Formula; Space group; Case; Functional; Remark; Result
PdBaS2; Cmcm; -3% isotropic strain within the (001) plane; HSE06; -; "lattice constant a 6.618 Å; lattice constant b 10.31 Å; lattice constant c 5.806 Å; density 5.159 g/cm³; mean distance to the nearest neighbour 2.529 Å; shortest distance from Ba to its first shell of neighbours 3.064 Å"
CrCoY2O6; R-3; -; HSE06; -; "hole mass (harmonic mean over directions) 2.247 m_e; largest spin moment on one atom 2.395 μB"
SmMn2Ga2; I4/mmm; -; PBEsol+U; not the ground state; "density of states within about 0.2 eV of the Fermi level 1.197 states/eV per atom; spin polarisation near the Fermi level -11.83 %; largest spin moment on one atom 5.529 μB"
trirutile V2WO6; -; +0.75% strain applied along the [100] axis; PET-OMat-S (machine-learned potential); -; "energy relative to the unstrained cell 0.283 meV/atom; uniaxial stress, positive in tension 1.086 GPa"
In3Sb2As; I4/mmm; -0.8% strain applied along the [110] axis; r2SCAN; -; volume 26.4 Å³ per atom
Nb2SrO6; P-31m; -1.6% isotropic strain within the (0001) plane; mBJ; doubtful; mean electron mass 2.04 electron masses
Ge13Si3; R3m; -; WC; doubtful: it includes the strain energy of another functional's geometry; energy of formation 0.01 eV per atom
Sc4P3S; Cmmm; -0.8% isotropic strain within the (100) plane; HSE06; -; calculated band gap 0.00 eV
GeSi5; P3m1; +1.2% strain applied along the [11-20] axis; Tersoff (force field); -; "energy relative to the unstrained cell 1.300 meV/atom; uniaxial stress, positive in tension 1.707 GPa"
Hf2TiS3Se3; R3; -; TASK; -; mean electron mass 0.75 electron masses
Ir7Ag; Fm-3m; -; r2SCAN; -; volume 14.5 Å³ per atom
Pb2Ca; R-3m; -; r2SCAN; -; elastic Debye temperature 172.5 K